According to TASK, the C_Si substitutional defect near the nitrided SiO$_{2}$/4H-SiC(11$\bar{2}$0) interface (0.9 Å into the 4H-SiC from interface 1, at a site bonded to 1 C + 2 N + 1 O) (remark: one site in one model; the same calculation in HSE06 missed its lab check) has an effective U for charge state 0 of 3.13 eV and an effective U for charge state -1 of 0.26 eV. At the r²SCAN level, Ga vacancy point defect near the junction of GaN(0001) and Al$_{0.5}$Ga$_{0.5}$N lattice-coherent with it in the plane (3.6 Å deep in GaN from interface 1, the Ga-polar (0001) face of GaN in contact with Al$_{0.5}$Ga$_{0.5}$N, 4-fold N coordinated) (remark: one site in one model; the defect moves or rebonds away from this site; includes a wider rearrangement of the stack; the same calculation in HSE06 missed its lab check) shows an effective U for charge state +3 of 0.77 eV. At the TASK level, magnesium on the hafnium site near the interface of a-HfO$_{2}$ on a-SiO$_{2}$ (d = 0.2 Å from interface 2 into a-SiO$_{2}$, local coordination 7 × O) (remark: one site in one model; includes a wider rearrangement of the stack; involves a charge at which the stack's own anions bond to each other; not converged with the cell's size; the same calculation in HSE06 missed its lab check) shows an effective U for charge state -1 of -0.54 eV.